## TlYTe2 in R-3m
HSE06 results
theoretical band gap: 1.01 eV

## Ta2Cr2C3 in R-3m
r2SCAN results
theoretical band gap: 0.00 eV

## Rb3PdNb4(PO4)8 in P1
HSE06 results
theoretical band gap: 2.38 eV

## Ag16Mg8Ga7SbF56 in C2/m
r2SCAN results
theoretical band gap: 2.32 eV